DFT results

| crystal | case | functional | remark | stable charge state in the p-type limit (E_F at the top of the 4H-SiC valence band) [e] | q(E_F = E_C), 4H-SiC [e] |
|---|---|---|---|---|---|
| interstitial C near the nitrided SiO2/4H-SiC(11-20) interface | 2.3 Å into the 4H-SiC from interface 2, bonded to 1 C + 1 N + 1 Si at charge +2, bonded to 4 Si at charge -1 | TASK | one site in one model; shallow levels aren't counted; the defect moves or rebonds away from this site; its depth differs with its charge | 1 | -1 |